Calculated properties

When adsorbed [Al(CH3CH(CH2)CH3)2(acac)] on the aluminum/iridium-terminated (110) surface of IrAl (acac: acetylacetonate) is calculated with rev-vdW-DF2, the adsorption-induced change in zero-point energy is -0.05 eV, the Bader net charge Q_ads is -1.13 e, the work-function difference between the surface with and without the adsorbate, one adsorbate per 1.79 nm² is -0.56 eV and the largest harmonic frequency of the adsorbed species is 3029 cm⁻¹.